Calculated properties

We ran r2SCAN on K3Au5Tl in Imma and found that its mean Bader effective charge Q_B of K is 0.77 e, its mean Bader effective charge Q_B of Au is -0.44 e and its mean Bader effective charge Q_B of Tl is -0.11 e. When Sr4Y2Fe6O15 in Fmm2 is calculated with r2SCAN+U, the mean Bader effective charge Q_B of Sr is 1.60 e, the mean Bader effective charge Q_B of Y is 2.25 e, the mean Bader effective charge Q_B of Fe is 1.63 e and the mean Bader effective charge Q_B of O is -1.38 e. We ran r2SCAN+rVV10 on Cu2AlTe3 in Cc, no. 9 and found that its mean Bader effective charge Q_B of Cu is 0.22 e, its mean Bader effective charge Q_B of Al is 1.95 e and its mean Bader effective charge Q_B of Te is -0.80 e. We ran r2SCAN on CaCdPb in P-62m, no. 189 and found that its mean Bader effective charge Q_B of Ca is 1.38 e, its mean Bader effective charge Q_B of Cd is -0.14 e and its mean Bader effective charge Q_B of Pb is -1.24 e. We ran r2SCAN on Ba2AgGe3 in Fddd, no. 70 and found that its mean Bader effective charge Q_B of Ba is 1.26 e, its mean Bader effective charge Q_B of Ag is -0.42 e and its mean Bader effective charge Q_B of Ge is -0.70 e. When YMgPd4 in F-43m, no. 216 is calculated with r2SCAN, the mean Bader effective charge Q_B of Y is 1.73 e, the mean Bader effective charge Q_B of Mg is 1.50 e and the mean Bader effective charge Q_B of Pd is -0.81 e. When Hf4RhIr3 in I4/mmm, no. 139 is calculated with r2SCAN, the mean Bader effective charge Q_B of Hf is 1.75 e, the mean Bader effective charge Q_B of Rh is -1.19 e and the mean Bader effective charge Q_B of Ir is -1.93 e. When BaAgTaSe4 in P21/m, no. 11 is calculated with r2SCAN+rVV10, the mean Bader effective charge Q_B of Ag is 0.33 e, the mean Bader effective charge Q_B of Ba is 1.50 e, the mean Bader effective charge Q_B of Ta is 1.80 e and the mean Bader effective charge Q_B of Se is -0.91 e.